Computed values

A sheet of Zn2PI was studied in PBE0@PBE (remark: doubtful), where its E_vac − E_VBM equals 4.81 eV.
A sheet of molybdenum diselenide (MoSe2) was studied in DFT (PBEsol), where its E_vac − E_VBM equals 5.36 eV.
A sheet of SnSSe was studied in revPBE (remark: doubtful), where its E_vac − E_VBM equals 5.98 eV.
Within optB88-vdW, a sheet of W2S3Se (-1% uniaxial strain in its plane, at right angles to a shortest lattice vector) (remark: doubtful) is found to have an E_vac − E_VBM of 5.52 eV.
Within DFT-LDA, a sheet of platinum dioxide (PtO2) is found to have an E_vac − E_VBM of 7.05 eV.
Within HSE06@PBE, a sheet of tin monosulfide (SnS) (constrained to the PbS lattice) is found to have an E_vac − E_VBM of 4.89 eV.
A sheet of indium monoselenide (InSe) (biaxial in-plane strain ε = +2.4%) was studied in vdW-DF-C09, where its E_vac − E_VBM equals 5.92 eV.
Within DFT (r2SCAN), a sheet of titanium tribromide (TiBr3) (uniaxially strained by -0.75% along a shortest lattice vector) is found to have an E_vac − E_VBM of 5.18 eV.
Within LAK, a sheet of InSbSeTe2 (remark: doubtful) is found to have an E_vac − E_VBM of 5.66 eV.
Within DFT (PBEsol), a sheet of Mo3S4Te2 (uniaxially strained by +0.8% along a shortest lattice vector) (remark: doubtful) is found to have an E_vac − E_VBM of 4.88 eV.
Within RPBE, a sheet of HfSTe (remark: doubtful) is found to have an E_vac − E_VBM of 4.67 eV.
Within HSE06@PBE, a sheet of ordered Cd0.25Mg0.75O (remark: doubtful) is found to have an E_vac − E_VBM of 5.99 eV.
Within DFT (PBEsol), a sheet of CdPb3O4 (+0.8% biaxial strain in its plane) is found to have an E_vac − E_VBM of 3.98 eV.
Within HSE06@PBE, a sheet of MoO3 (+2% biaxial strain in its plane) is found to have an E_vac − E_VBM of 9.71 eV.
Within DFT-LDA, a sheet of ordered WSe1.5Te0.5 (remark: doubtful) is found to have an E_vac − E_VBM of 4.85 eV.
Within hybrid DFT (HSE06), a sheet of gold(I) chloride (AuCl) is found to have an E_vac − E_VBM of 6.55 eV.